{"formula": "MoI4* → MoI3* + I* on the Si-terminated Mo3Si(110) surface", "xc": "harmonic transition-state theory on optB88-vdW//rev-vdW-DF2", "remark": "the same calculation in rev-vdW-DF2 missed its lab check on barriers; it probably has a faster way to split", "log10 of the forward rate constant in s⁻¹ (200 °C)": 10.0, "log10 of the forward rate constant in s⁻¹ (300 °C)": 10.5, "log10 of the forward rate constant in s⁻¹ (400 °C)": 10.9, "log10 of the backward rate constant in s⁻¹ (300 °C, per site at unit coverages)": 2.8, "log10 of the reaction probability per collision from the gas (300 °C)": 0.0}